DFT-r2SCAN gives the (110) face of ordered Ge0.5Si0.5O2 (No. 20) (10.0 Å thick film) an ionization potential of 8.38 eV.
DFT-PBEsol predicts that the (010) face of GaInS3 (No. 8) (7.6 Å thick film) has a CBM depth below vacuum of 4.63 eV.
DFT-PBEsol gives neutral Sn on the Si site (Sn_{Si}) (site 1 of 3) in Sn2Si5Ge7 (No. 44) (28-atom host supercell) a theoretical gap between the highest occupied and lowest unoccupied levels of 0.020 eV.
HSE06@PBE gives a neutral vacant S site (Va_{S}) (next to 3 Cd and 1 In) in a sheet of AlInCdS4 (28-atom host supercell) a theoretical largest energy gap near the Fermi level of 1.751 eV and a theoretical gap between the highest occupied and lowest unoccupied levels of 1.751 eV.